| Formula | Case | Theory | Remark | E$_{c}$^nl contribution to E$_{ads}$ [eV] |
|---|---|---|---|---|
| CoCp(CO)2 adsorbed on fluorinated anatase TiO2(101), with 5.2 terminal F and 5.2 bridging F per nm² | molecular adsorbate, areal density 0.86 nm⁻² | r²SCAN+rVV10 | the gap nearly closes, so it's sensitive to the cell and method | -0.43 |
| F$_{2}$ on the clean wurtzite ZnO(10$\bar{1}$0) surface | coverage 0.75 per nm², reacted: split into 2 × F (on Zn), 1 F-F bond opened | r²SCAN+rVV10 | the gap nearly closes, so it's sensitive to the cell and method | -0.11 |